Simulation summary

* Ag₂BeSnS₄ (space group No. 82), ion: Ag, by: vacancy, directions: 1: r2SCAN+rVV10 (on a learned potential's structures, which DFT didn't relax again where its forces were small, with any size correction from that potential's own relaxations) Ag vacancy migration barrier along the lowest-energy path 0.45 eV